At the rev-vdW-DF2 level, the band of the Si-O stretch of OH bonded to Si (one mode per cell) at the reacting site after the step O-MoCl4* + H2S → O-MoCl3(SH)* + HCl (earlier: MoCl5 binds at O-H and loses Cl as HCl) on α-cristobalite SiO2(101) with a single-silanol density of 4.9 nm⁻² (in-plane cell area of 1.6 nm²) (remark: not checked against measurements; the product may have lower forms) shows an IIR per cell (E ⊥ surface) of 8.1 km/mol.

At the DFT-PBEsol level, the band of the skeletal bend at CH bonded to two C and Hf (the lower in wavenumber of 2 such; 2 modes per cell) at the reacting site after the step N-H* + HfCp(NMe2)3 → N-Hf(C5H5)(NMe2)2* + HNMe2 on β-Si3N4(0001) with surface densities of 6.0 nm⁻² for NH2 and 6.0 nm⁻² for NH (in-plane cell area of 1.5 nm²) (remark: not checked against measurements; the product may have lower forms) shows an IIR per cell (E ⊥ surface) of 0.6 km/mol.

At the rev-vdW-DF2 level, the band of the C-H stretch of CH3 bonded to N (mixed with the antisymmetric C-H stretch of CH3 bonded to N; the 2nd highest in wavenumber of 4 such; 2 modes per cell) at the reacting site after the step Hf(NMe2)4 → Hf(NMe2)3* + NMe2* on Ru(0001) + 1/4 ML O (hcp hollows, 2×2) (in-plane cell area of 1.0 nm²) (remark: not checked against measurements; the product may have lower forms) shows an IIR per cell (E ⊥ surface) of 25 km/mol.

According to DFT-PBEsol, the band of the rock of CH3 bonded to N (mixed with the antisymmetric N-C stretch of CH3 bonded to N; the 4th highest in wavenumber of 4 such; one mode per cell) at the reacting site before the step NMe2* → MeN=CH2* + H* (earlier: NMe2 is adsorbed alone) on pristine Mo(110) (in-plane cell area of 1.1 nm²) (remark: not checked against measurements) has an IIR per cell (E ⊥ surface) of 0.0 km/mol.

At the DFT-PBEsol level, the band of the scissor of GeH2 bonded to Ge (mixed with the scissor of GeH2 bonded to two Ge; one mode per cell) at the reacting site after the step Ge2H6(g) → Ge2H5* + H* (at neighbouring atoms of two dimers in one row (bare Si and bare Ge)) on clean Si(001)-2×1 (2.4 nm² cell) (remark: not checked against measurements; the product may have lower forms) shows an IIR per cell (E ⊥ surface) of 0.3 km/mol.

At the r²SCAN+rVV10 level, the band of the symmetric C-H stretch of CH3 bonded to N (2 modes per cell) at the reacting site before the step O-H* + O-SiMe2(NMe2)* → (O)2SiMe2* + HNMe2 (earlier: SiMe2(NMe2)2 binds at O-H and loses NMe2 as HNMe2) on amorphous InGaZnO4 surface model (OH coverage = 6.9 nm⁻²) (in-plane cell area of 1.2 nm²) (remark: not checked against measurements; one small patch, and a learned potential made the glass) shows an IIR per cell (E ⊥ surface) of 24 km/mol.

At the r²SCAN+rVV10 level, the band of the umbrella of CH3 bonded to C (2 modes per cell) at the reacting site after the step Ru(dmbd)(CO)3 → Ru(dmbd)(CO)2* + CO (dmbd = 2,3-dimethylbutadiene) on hydroxylated α-Al2O3(0001) surface with 15.3 bridging OH groups per nm² (in-plane cell area of 1.4 nm²) (remark: not checked against measurements; the product may have lower forms) shows an IIR per cell (E ⊥ surface) of 4.7 km/mol.

At the r²SCAN+rVV10 level, the band of the O-H stretch of weakly hydrogen-bonded OH bonded to two Hf (one mode per cell) at the reacting site before the step O-H* + O-MoO2Cl* → (O)2MoO2* + HCl (earlier: MoO2Cl2 binds at O-H and loses Cl as HCl) on hydroxylated monoclinic HfO2(001), with 7.6 bridging OH per nm² (1.1 nm² cell) (remark: not checked against measurements) shows an IIR per cell (E ⊥ surface) of 33 km/mol.

According to r²SCAN+rVV10, the band of the bend of CH bonded to two C and Pt (the 3rd highest in wavenumber of 4 such; one mode per cell) at the reacting site after the step Pt(MeCp)Me3 → C9H15Pt* + H* (Pt(MeCp)Me3 dissociates at a C-H bond of the ring's methyl) on pristine Ir(111) (in-plane cell area of 1.0 nm²) (remark: not checked against measurements; the product may have lower forms) has an IIR per cell (E ⊥ surface) of 0.0 km/mol.

According to r²SCAN+rVV10, the band of the up-and-down vibration of H bonded to three Rh (one mode per cell) at the reacting site before the step C5H5* + H* → CpH (earlier: CpH dissociates at a bond to H) on pristine Rh(111) (in-plane cell area of 1.0 nm²) (remark: not checked against measurements) has an IIR per cell (E ⊥ surface) of 0.4 km/mol.

According to DFT-PBEsol, the band of the O-H stretch of weakly hydrogen-bonded OH bonded to Al (one mode per cell) at the reacting site after the step O-H* + HfCl4 → O-HfCl3* + HCl on AlN(10-10), with one OH on each top Al and one H on each top N (0.9 nm² cell) (remark: not checked against measurements; the product may have lower forms; rough, from few k-points) has an infrared band strength per cell, summed over the two in-plane axes of 86 km/mol.

At the DFT-PBEsol level, the band of the antisymmetric deformation of CH3 bonded to N (the higher in wavenumber of 2 such; 2 modes per cell) at the reacting site after the step SiMe3(NMe2) → SiMe3* + NMe2* on bare GaN(10-10) (in-plane cell area of 1.0 nm²) (remark: not checked against measurements; the product may have lower forms; rough, from few k-points) shows an infrared band strength per cell, summed over the two in-plane axes of 14 km/mol.

At the DFT-PBEsol level, the band of the Si-Ge stretch of GeH3 bonded to Si (mixed with the motion of the slab's own bonds; one mode per cell) at the reacting site after the step GeH4(g) → GeH3* + H* (at the two atoms of one dimer (bare Si and bare Si)) on clean Si0.5Ge0.5(001)-2×1 (in-plane cell area of 2.5 nm²) (remark: not checked against measurements; the product may have lower forms) shows an IIR per cell (E ⊥ surface) of 0.1 km/mol.